DFT results

Crystal  Space group  Case  Functional  Specific surface energy [J/m2]
Ag$_{2}$Nb$_{3}$Se$_{6}$Te (0 1 0) surface  Amm2, orthorhombic  10.2 Å slab  DFT (PBEsol)  0.9